| formula | symmetry | theory | remark | energy of mixing from Cu2HgGeS4 and Cu2HgGeTe4 in the Pmn21 structure [meV/atom] |
|---|---|---|---|---|
| Cu2HgGeTe2S2 | Pmn21, No. 31 | WC | doubtful: it includes the strain energy of another functional's geometry | 37.49 |